First-principles data

Q: What does MN15 give for C4H8CuN2O4 [P21/c] (at 2 GPa)?
A: The calculated Eg is 5.51 eV.

Q: What does revPBE0 give for double perovskite La2LiO6Ta (at 12 GPa)?
A: The volume is 11.9 Å^3/atom.

Q: What does PBEsol give for a 2D slab of Nb2S3Te?
A: The electronic DOS in a window of about ±0.2 eV centered on the Fermi energy is 0.785 states/eV per atom.

Task: estimate the EAM (force field) result for Ag2Al intermetallic [Pmmn] (-0.5% biaxial strain in the (001) plane).
Answer: strain-induced change in total energy 0.408 meV/atom and avg. in-plane stress (+ = tension) -0.786 GPa